PBE gives AlGa3Sb4 (space group #215) (-3.6% biaxial (110) strain at constant perpendicular cell length) a strain energy per atom of 30.83 meV per atom and an avg. in-plane stress (+ = tension) of -4.851 GPa.
r²SCAN gives Al6PAs5 (space group #6) ((001)-plane biaxial strain: -3%) a hole conductivity effective mass (directional harmonic mean) of 0.294 m_e, a strain energy per atom of 23.82 meV per atom and an avg. in-plane stress (+ = tension) of -5.891 GPa.
PW91 predicts that PdNi3 (space group #12) (uniaxially strained by +2.4% along [001]) has a density of electronic states g(E) within roughly 0.2 eV on either side of the Fermi level of 1.665 states/eV per atom, a spin polarization near E_F of -78.39 % and a max. atomic spin moment m_s of 0.764 μB.
MACE-MPA-0 (machine-learned potential) gives Nb2TiMoS8 (space group #8) a ΔE_f of -0.76 eV per atom.
PBE+D3(BJ) predicts that HfZrS4 (space group #164) ((0001)-plane biaxial strain: +1.5%) (remark: without LO-TO splitting) has a highest phonon wavenumber at q = 0 (without LO–TO splitting) of 334 cm⁻¹.
LDA predicts that Sc2TaNbO8 (space group #3) (applied [010]–[100] shear of +4.5%) (remark: doubtful) has a hole conductivity effective mass (directional harmonic mean) of 2.774 m_e.
rev-vdW-DF2 gives indium(I) iodide (space group #63) a compression modulus of 16 GPa.
PET-OMAD-S (machine-learned potential) gives HfMoN (space group #119) a volume per atom of 13.2 A^3/atom.
PBE gives Ag2PbSnTe4 (space group #82) ((001)-plane biaxial strain: -0.8%) (remark: doubtful: the gap is so narrow that the bands may be crossed or inverted) a computed lowest direct bandgap of 0.644 eV.
WC predicts that BaNi2GeSn (space group #107) (remark: doubtful: it includes the strain energy of another functional's geometry) has a ΔE_f of -0.43 eV per atom.
PET-OMat-S (machine-learned potential) predicts that MgZn3O4 (space group P3m1) (-0.5% biaxial strain in the (0001) plane) has a volume per atom of 12.3 A^3/atom.
PBE gives silver tetrafluoroaurate (space group #140) a hole conductivity effective mass (directional harmonic mean) of 3.226 m_e.